Simulation summary

AgFeO₄ (I4̄), +1.6% biaxial strain parallel to (100) / LDA / net spin moment: 0.15 μB per atom
Pb₃ZnSe₂Te₂ (R3m) / r²SCAN / average volume per atom: 30.4 A^3/atom
Al₇PAs₂Sb₄ (R3m), external pressure of 2 GPa / r2SCAN+D4 / computed bandgap energy: 0.84 eV
Ga3AlBP5 (R3m) / GGA-PBEsol / C33: 210.1 GPa / C44: 50.35 GPa / ν_H: 0.252 / Vickers hardness (empirical model): 8.392 GPa / aggregate compressional wave velocity V_P: 6.807 km s⁻¹ / v_t (polycrystal): 3.922 km s⁻¹
Ga₂AuPt₄La (R3̄m) / PET-OMat-S (machine-learned potential) / arithmetic mean of the Voigt and Reuss shear moduli: 29.22 GPa / Hill Young's modulus E_H: 81.05 GPa / C11: 184.9 GPa / C12: 124.1 GPa / C13: 85.31 GPa / C33: 142.2 GPa
antiperovskite La3InO (Pm-3m) / MACE-MPA-0 (machine-learned potential) / average volume per atom: 26.0 A^3/atom
C6H4S4 (P-1), at 0.5 GPa / rVV10 / harmonic average of the effective mass of holes over crystal directions: 2.334 m₀
Ge₆SnSe₈ (R3̄), under +1.2% shear between [11̄00] and [0001] / r2SCAN+rVV10 / mean NN distance: 2.538 angstrom / shortest Sn–X distance (X in the first shell): 2.723 angstrom / longest Sn–X distance (X = first-shell neighbor): 2.726 angstrom
Au3PSe4 (I-42m) / vdW-DF3-opt1 (remark: without LO-TO splitting) / maximum zone-center phonon frequency (no LO-TO splitting): 309 cm⁻¹
NbBaSb₂ (R3̄m) / optB88-vdW / computed bandgap energy: 0.00 eV
CdSrCs₂Sb₂ (P4̄m2) / AK13 / harmonic average of the effective mass of holes over crystal directions: 0.929 m₀
TiMo3Al8 (Pm) / r²SCAN / mean distance between the Al site and its first-shell neighbors: 2.751 angstrom